First-principles data

Within PBE+D3(BJ), Li2HCl (10-10) (R-3m) (3.8 Å film) is found to have a CBM depth below vacuum of 1.69 eV.
Within r²SCAN, the neutral Cu_{i} defect in NbVO5 (Cc) (28-atom cell, from the pure elements) is found to have a ΔE_f of 0.47 eV.
Within GGA-PBEsol, ordered Ta0.5Nb0.5C (11-20) (P-6m2) (6.1 Å film) is found to have a work function φ of 3.84 eV.
CdPbSSe (I-4m2) was studied in r²SCAN, where its reciprocal of the direction-averaged inverse hole effective mass equals 0.284 m₀.
The neutral V_{Te} defect (next to 3 Ti) in TiSnS2Te2 (P3m1) (24-atom cell) was studied in r2SCAN+D3(BJ), where its density of states within about 0.4 eV of the Fermi energy equals 0.551 states/eV per atom.
Within GGA-PBE, Fe substituting for Sn in CaSnSiO5 (C2/c) (1 in 4) is found to have a net magnetic moment of the simulation cell (spin only) of 4 Bohr magnetons and a maximum site-projected spin moment of 3.132 Bohr magnetons.
Within GGA-PBEsol, Li2HfF6 (10-10) (P-31m) (4.3 Å film) is found to have a surface energy σ of 0.30 J/m².
Within GGA-PBEsol, CaSb2 (Cmcm) is found to have a length of lattice vector a of 4.581 Å, a lattice parameter b of 16.66 Å and a c-axis length of 4.269 Å.
Within GGA-PBEsol, MnAu2 (I4/mmm) is found to have a density of states within about 0.4 eV of the Fermi energy of 0.360 states/eV per atom, a spin polarisation in the vicinity of the Fermi level of -6.59 % and a maximum site-projected spin moment of 3.825 Bohr magnetons. Experiment gives it an ordered moment of 3.04 μB (tetragonal, for Mn, 290 K).
Li2La2Ge3 (Cmcm) was studied in PET-MAD-S 1.6 (machine-learned potential), where its formation energy from the elements equals -0.81 eV/atom.
Within LDA, h-TiAl2 (010) (12.1 Å film) is found to have a density of states within about 0.2 eV of the Fermi energy of 0.472 states/eV per atom.
Within GGA-PBEsol, the In_{Ge} defect in a sheet of GeSb2Te4 (1 in 4) (remark: doubtful) is found to have a substitutional energy of -0.08 eV.
Within GGA-PBEsol, Nb2WVO8 (P2/m) (remark: doubtful: it includes the strain energy of another functional's geometry) is found to have a formation energy from the elements of -2.39 eV/atom.
Within GGA-PBEsol, tetragonal rutile VO2 is found to have a density of states within about 0.4 eV of the Fermi energy of 0.538 states/eV per atom, a spin polarisation in the vicinity of the Fermi level of 71.45 % and a maximum site-projected spin moment of 0.800 Bohr magnetons.
Within PBE+D3(BJ), LuVAs2Cl2 (Pm) is found to have a mean interlayer d-spacing of 6.135 Å.
bcc K was studied in r²SCAN, where its density of states within about 0.2 eV of the Fermi energy equals 0.696 states/eV per atom and its Fermi velocity averaged over the Fermi surface equals 8.914 10⁵ m/s.